DFT results

| Formula | Symmetry | Case | Theory | Remark | Defect formation energy [eV] |
|---|---|---|---|---|---|
| Nb1 S2 | #194 | neutral point defect N_i, Nb-rich limit, 24-atom supercell | PET-OMat-S (machine-learned potential) | doubtful: it includes the strain energy of another functional's geometry | 2.00 |
| Al2 O3 | #148 | neutral point defect Va_Al (site 1 of 3), Al-rich limit, 40-atom supercell | SCAN | doubtful: it includes the strain energy of another functional's geometry | 13.28 |
| CuZn | R-3m | neutral Cu vacancy, 32-atom cell, Cu-rich | DFT (PBEsol) | - | 1.01 |
| Ga1 N4 Sc2 Y1 | #47 | neutral point defect Va_Ga, supercell size: 32 atoms, reference: pure elements | DFT (PBEsol) | - | 5.79 |